4H-SiC, Si–F complex (Si_C–F_i), 4H polytype, charge +1, Cs symmetry, local vibrational mode: the 2nd highest of 2, in a phonon gap | r²SCAN | vibration angle of the defect's Si atom with respect to the c-axis 83 °